Computed values

Cl-atom loss on electron ionization of gaseous CHF2Cl (products: CHF2⁺ + Cl + 2 e⁻) was studied in PBE0-D3(BJ)//ωB97X-D3(BJ), where its thermochemical threshold at 0 K equals 12.39 eV. gaseous HfF4(CO) (name: carbonyltetrafluorohafnium) was studied in PBE0-D3(BJ)//ωB97X-D3(BJ) (remark: not checked against measurements), where its vertical IE equals 13.62 eV, its AEA equals 1.30 eV and its vertical photodetachment energy of the anion equals 2.63 eV. the splitting of adsorbed CH2CCH2 into adsorbed CH2CCH and one hydrogen adatom on the nitrogen-terminated (10-11) plane of epsilon-phase TaN was studied in rev-vdW-DF2 (remark: not checked against measurements), where its ΔE_rxn (species adsorbed separately) equals -0.77 eV. An In atom (bonded to 6 O; to 5 O without the defect; 3.98 Å from the defect) at interstitial H (charge +1; as a hydroxyl; nearest metals In at 2.4 Å, In at 2.5 Å, In at 2.6 Å, In at 2.8 Å and In at 3.3 Å) in amorphous indium zinc oxide with an atomic In:Zn ratio of 5:1 was studied in DFT (r2SCAN) (remark: not checked against measurements; a learned potential made the glass; without the cell's charged background, about 0.2 eV higher per unit of positive charge; with the core hole its sign may differ), where its initial-state contribution to the In 1s binding energy shift from the average over In atoms in the defect-free film equals 0.21 eV and its initial-state In 1s core-level binding energy shift relative to the same atom in the defect-free structure equals -0.04 eV. Within rev-vdW-DF2, the dissociation of adsorbed CH3CHCH into adsorbed CH2CHCH and H on Cu(111) (remark: not checked against measurements) is found to have a ΔE_rxn (species adsorbed separately) of 0.47 eV. Ga on Si's site next to interstitial Li in diamond cubic Si (space group Fd-3m) (in its lowest form at each charge) was studied in DFT (r2SCAN), where its lowest eigenvalue of the elastic dipole tensor in charge state 0 (positive for lattice expansion) equals 4.9 eV, its P2 (q = 0), elastic dipole tensor eigenvalue with P1 ≤ P2 ≤ P3 (positive for expansion) equals 4.9 eV and its elastic dipole tensor, max. principal value (q = 0, > 0 for expansion) equals 5.5 eV. Within DFT-LDA, polar orthorhombic Hf0.5Zr0.5O2 containing Ge on 6.25% of cation sites and uncompensated V_O on 1.56% of O sites (cell and ions relaxed to zero stress, single Hf15Zr15Ge2O63 SQS cell, single-domain state, 1 along the long axis, 3 along P measured from the fluorite phase) (remark: not checked against measurements) is found to have a piezoelectric strain constant d33 of -3.5 pm/V, a piezoelectric strain constant d31 of -1.4 pm/V, a piezoelectric strain constant d32 of -2.4 pm/V, a piezoelectric strain constant d15 of -6.3 pm/V, a piezoelectric strain constant d24 of 12.9 pm/V and an effective d33,f of a film clamped by its substrate, along c of -4.75 pm/V. the formation of Al(N(CH3)2)* and F* from Al(N(CH3)2)F* on the Al-terminated (100) facet of RuAl was studied in RPBE//rev-vdW-DF2, where its intrinsic activation energy of the surface step, from the adsorbed reactant equals 0.70 eV. Within DD-r2SCAN + one-dimensional multiphonon theory with HSE06 coupling, a vacancy of O in cubic Y2O3 (space group Ia-3) (net spin 0 μB at charge 0 and 1 μB at charge -1) (remark: depends on where the coupling is taken; such values missed their lab check badly, and real capture can be far faster) is found to have an electron capture cross section by direct multiphonon emission at 300 K for the defect in charge state 0 of 2.8e-17 cm². A Zn atom (neighbours O at 1.89, 1.91, 1.96 and 2.16 Å; nearest metal In at 3.10 Å; 4.48 Å from the defect) at interstitial H (charge 0; as H on metal; nearest metals Zn at 1.7 Å, In at 2.6 Å, In at 2.8 Å, In at 3.0 Å and Ga at 3.2 Å) in amorphous InGaZnO4 of low density (4.75 g/cm³) was studied in LAK on r2SCAN geometries (remark: a learned potential made the glass; the structure isn't a minimum in HSE06; the isotropic part lacks core polarization; this form is never the stable one in HSE06), where its contact hyperfine coupling to the Zn-67 nucleus equals 0.0 MHz, its principal value of A(⁶⁷Zn) with the smallest magnitude equals -0.8 MHz, its principal value of A(⁶⁷Zn) with the second-largest magnitude equals -1.7 MHz and its ⁶⁷Zn HFC tensor principal value of greatest magnitude equals 2.4 MHz. Within DFT (r2SCAN), interstitial H in a stack of amorphous HfO2 between TaN(001) electrodes (2.1 Å from the electrode's outer plane at interface 1, 8.0×10¹³ per cm²) (remark: one site in one model; another form of the defect shifts it differently; only its sign was checked against measurements) is found to have an electron barrier shift (positive for an increase in effective work function) of 0.11 eV. Within hybrid DFT (HSE06), an H interstitial defect near the Al2O3–GaN(0001) interface (in GaN, 2.5 Å from the Ga-face GaN(0001)/Al2O3 interface (no. 1), bonded to 1 N for q = +1 and 2 Ga for q = -1) (remark: one site in one model; its depth differs with its charge; this method missed its lab check) is found to have a defect transition level (+1/-1) above EV of GaN of 3.05 eV, a trap level (+1/-1) below EC of GaN of 0.16 eV, an ε(+1/-1) − E_VBM, a-Al2O3 of 3.45 eV and a depth of the (+1/-1) defect level below the conduction band edge of amorphous Al2O3 of 1.99 eV. A Ga atom (bonded to 4 O; 2.42 Å from the defect) at an O vacancy (charge 0; the missing O was bonded to 3 Ga; nearest metals Ga at 1.6 Å, Ga at 1.7 Å, Ga at 2.4 Å, Ga at 2.8 Å and Zn at 3.1 Å) in amorphous gallium zinc oxide with an atomic Ga:Zn ratio of 2:1 was studied in HSE06 on r2SCAN geometries (remark: such values missed their lab check; a learned potential made the glass; includes a lasting rearrangement of the glass), where its ⁷¹Ga quadrupole coupling constant (C_Q) equals -18.2 MHz. the reaction Mo(NH2)(Cp)* → Mo(Cp)* + NH2* on Mo/N-terminated β-Mo2N(001) was studied in RPBE//rev-vdW-DF2 (remark: this method puts whole depositions too far uphill), where its ΔE_rxn (species adsorbed separately) equals 0.14 eV. antipolar orthorhombic (Pbca) HfO2 with Y on 6.25% of the cation sites, Sc on 6.25% of the cation sites and compensating vacancies on 3.12% of the O sites (stress-free, one quasi-random Hf28Y2Sc2O62 cell) was studied in HSE06 on r2SCAN+rVV10 geometries (remark: not checked against measurements), where its total energy difference with respect to the polar Pca2_1 polymorph equals -5.6 meV per formula unit. an O vacancy in a stack of amorphous Al2O3 between Pt(111) electrodes (3.2 Å from the electrode's outer plane at interface 1, in the amorphous Al2O3, at a site bonded to 3 Al, 9.9×10¹³ per cm²) was studied in DFT (r2SCAN) (remark: one site in one model; the defect moves or rebonds away from this site; includes a wider rearrangement of the stack; not checked against measurements), where its E_f at the electrode's EF (O2 molecule reference) equals 2.94 eV, its oxygen scavenging energy of this site, with the O ending as an interstitial in the electrode interior (negative = favorable) equals 3.82 eV and its ΔE for O transfer from this site to the nearest interface (negative = exothermic) equals 1.95 eV. The adsorbed product of the step ZnEt2 → ZnEt* + Et* on Ru(0001) with a quarter monolayer of atomic oxygen adsorbed at hcp hollows in a (2×2) arrangement (surface concentration Γ = 0.99 nm⁻²) was studied in r2SCAN on r2SCAN+rVV10 geometries (remark: the product may have lower forms), where its work function of the adsorbate-covered surface equals 4.62 eV. A C atom (in C6H5S; bonded to 2 C and S, and to W of the surface) of reacted PhSH (split into C6H5S (on W) and H (on W)) on pristine tungsten (110) substrate (surface concentration Γ = 0.88 nm⁻²) was studied in RPBE ΔSCF on r2SCAN+rVV10 geometries (remark: its lab check passed, but had no case like this; other products may be lower), where its C 1s binding energy (referenced to the Fermi level, calibrated to one measured line) equals 284.37 eV. Within r2SCAN ΔSCF on r2SCAN+rVV10 geometries, an N atom (bonded to 2 C and Si; one of 2 alike) of intact adsorbed SiH(NMe2)3 on F-terminated amorphous Al2O3 (7.2 F nm⁻²) (surface concentration Γ = 0.90 nm⁻²) (remark: its lab check passed, but had no case like this; one small patch, and a learned potential made the glass; the surface is metastable, as it has a lower form) is found to have a binding energy Eb of the nitrogen 1s level with respect to the vacuum level of the surface without adsorbates (calibrated to one measured line) of 404.99 eV. Within HSE06 on r2SCAN geometries, an O atom (neighbours Ga at 1.77 Å (which has 3 O), Ga at 1.80 Å (4 O); 2.88 Å from the defect) at an O vacancy holding two H (charge 0; as two H on metals; the missing O was bonded to 2 Ga and 2 Zn; nearest metals Ga at 1.9 Å, Zn at 2.3 Å, Zn at 2.7 Å, Zn at 3.0 Å and Ga at 3.0 Å) in amorphous gallium zinc oxide with an atomic Ga:Zn ratio of 1:1 (remark: such values missed their lab check; a learned potential made the glass) is found to have a ¹⁷O QCC (C_Q) of -5.44 MHz and a quadrupolar asymmetry parameter ηQ of 0.74. Cr_Ga in monoclinic Ga2O3 (Wyckoff letter i, multiplicity 4, bonded to 6 O, mean bond length 2.00 Å) was studied in hybrid DFT (HSE06), where its closest chromium–oxygen distance, charge state +1 equals 1.84 angstrom, its Cr displacement from the ideal lattice site, charge state +1 equals 0.03 angstrom, its closest chromium–oxygen distance, charge state 0 equals 1.96 angstrom and its Cr displacement from the ideal lattice site, charge state 0 equals 0.05 angstrom. Within DFT-LDA, rutile-phase TiO2 containing 2 Al in place of Ti and 1 vacant O site per 8 formula units (coherent epitaxial (101) film on RuO2, most stable of the arrangements tested, P1 structure, in the ideal rutile frame) (remark: the same calculation in PBEsol on the r2SCAN+rVV10 structure missed its lab check) is found to have an optical relative permittivity parallel to a of 5.73, an optical dielectric constant along the b axis of 5.62 and an optical dielectric constant along the c axis of 6.57. Within r2SCAN+rVV10, a free-standing (110) film of 6 cation layers cut from α-PbO2-type (Pbcn) TiO2 (indexed on a 4.5 × 5.5 × 4.9 Å cell, bare) (remark: this method missed its lab check) is found to have a Δd_1,2/d_bulk (cation layers counted from the surface, average of both surfaces) of -0.7 %, a Δd_2,3/d_bulk (cation layers counted from the surface, average of both surfaces) of -0.7 % and a Δd_3,4/d_bulk (cation layers counted from the surface, average of both surfaces) of -0.5 %. GePdY (space group #44) (r²SCAN geometry, a < c < b setting) was studied in LAK + Boltzmann transport with a constant relaxation time (remark: the same calculation in r2SCAN missed its lab check on Hall coefficients for a constant mean free path; so anisotropic that a polycrystal's value can lie far from the mean), where its ordinary Hall coefficient for B ∥ a and ωcτ ≪ 1 at 295 K (RH < 0 for electrons) equals 8.03 ×10⁻¹⁰ m³/C, its ordinary RH at 295 K (H ∥ b, low-field limit, negative if electron-like) equals 14.4 ×10⁻¹⁰ m³/C, its 295 K low-field ordinary Hall coefficient (B along c, electrons negative, holes positive) equals 11.0 ×10⁻¹⁰ m³/C and its directionally averaged low-field Hall coefficient R0 at T = 295 K equals 11.2 ×10⁻¹⁰ m³/C. A Zn atom (with a share of the trapped electrons; neighbours O at 1.96, 1.99 and 2.30 Å; nearest metal Zn at 2.42 Å; 3.77 Å from the defect) at interstitial H (charge -1; as a hydroxyl; nearest metals Zn at 2.6 Å, In at 2.7 Å, In at 2.7 Å, In at 2.8 Å and Zn at 3.0 Å) in a-InGaZnO (In:Ga:Zn = 2:1:2) was studied in HSE06 ΔSCF on r2SCAN geometries (remark: not checked against measurements; a learned potential made the glass; metals trap two of the electrons, and in HSE06 such forms are almost never as stable as charge +1; includes a lasting rearrangement of the glass; without the cell's charged background, about 0.2 eV higher per unit of positive charge), where its zinc 2p core-level binding energy minus its mean value in the film without defects equals 0.22 eV. Within optB88-vdW//rev-vdW-DF2, cyclo[CH2CH2CH2CHCH] adsorbed on Al-terminated Al3Ti(110) (remark: the same calculation in rev-vdW-DF2 missed its lab check on binding energies) is found to have a harmonic Gibbs free energy of adsorption at 10 Pa and 200 °C of 0.61 eV, a harmonic Gibbs free energy of adsorption at 10 Pa and 300 °C of 0.84 eV and a harmonic Gibbs free energy of adsorption at 10 Pa and 400 °C of 1.08 eV. a free pair of neutral tellurium and iodine atoms (lowest electronic state found, classical scattering, repulsive part of the potential, vs. center-of-mass energy) was studied in scalar-relativistic LDA (remark: not checked against measurements), where its momentum transfer cross-section σmt at a collision energy of 100 eV equals 6.05 Å², its momentum transfer cross-section σmt at a collision energy of 300 eV equals 3.82 Å², its momentum transfer cross-section σmt at a collision energy of 1000 eV equals 2.15 Å² and its momentum transfer cross-section σmt at a collision energy of 3000 eV equals 1.14 Å². Within PBE0-D3(BJ)//ωB97X-D3(BJ), the gas-phase dissociative ionization e⁻ + WO2(NEtMe)2 → WO2(NEtMe)⁺ (rearranged) + NEtMe + 2 e⁻ (remark: not checked against measurements) is found to have a thermochemical threshold at 0 K of 11.72 eV. Within RPBE ΔSCF on r2SCAN+rVV10 geometries, a Si atom (in C6H18N3Si; bonded to 3 N, and to Si of the surface) of reacted SiH(NMe2)3 (split into C6H18N3Si (on Si) and H (on Ni)) on pristine (010) facet of Pnma NiSi (smallest lattice constant b) (surface concentration Γ = 0.89 nm⁻²) (remark: not checked against measurements; the thin slab distorts; the surface is metastable, as it has a lower form; other products may be lower) is found to have a core-level Si 2p3/2 binding-energy shift (relative to Si bonded to H and 3 N in gaseous SiH(NMe2)3, after adding the adsorbate-free surface's work function) of -0.11 eV. The etch step (*N)2(*NH)SiH + H2O(g) → (*N)2SiH(OH)···*NH2 (H2O adding across the Si-N back bond (to *NH)) on β-Si3N4(0001) with 6.0 NH2 and 6.0 NH per nm² (1.50 nm² cell) was studied in transition-state theory on HSE06-D3(BJ)//r2SCAN+rVV10 (remark: r2SCAN+rVV10 missed its lab check on barriers), where its log10(r/s⁻¹) for barrier crossing per vacant site from the gas at 1 Torr and 25 °C equals -18.0, its log10(r/s⁻¹) for barrier crossing per vacant site from the gas at 1 Torr and 250 °C equals -9.5, its log10(r/s⁻¹) for barrier crossing per vacant site from the gas at 1 Torr and 600 °C equals -4.8, its log10 k (k in s⁻¹, reaction from the adsorbed state, 25 °C) equals -14.1, its log10 k (k in s⁻¹, reaction from the adsorbed state, 250 °C) equals -3.0 and its log10 k (k in s⁻¹, reaction from the adsorbed state, 600 °C) equals 2.8. diffusion of the Al vacancy along the coincidence interface of NiAl(110) with Si-terminated 3C-SiC(111) (surface cell ratio 10:14, misorientation 10.9°, ε1 = 1.4% and ε2 = -0.6% in SiC) was studied in DFT (r2SCAN) (remark: this method missed its lab check; an idealized interface), where its defect formation energy at the boundary minus that of the same defect in bulk NiAl equals -0.56 eV. Si substituting for Ti at the metastable form of the coincidence interface of C54 TiSi2(001) with N-terminated TiN(111) (interfacial area of 1.38 nm² per antisite, 7:19 surface-cell matching, rotated 4.2°, strains of -3.1% and -3.6% applied to TiN, a the shortest and c the longest lattice axis) was studied in DFT (PBEsol) (remark: the same calculation in r2SCAN missed its lab check; an idealized interface, with no sites tried inside the TiN; the clean interface may be only metastable; the fracture surfaces are metastable; the conductor would break within itself first), where its Rice–Wang change in the work of separation per antisite atom on the TiSi2 fracture surface (negative if embrittling) equals -1.83 eV.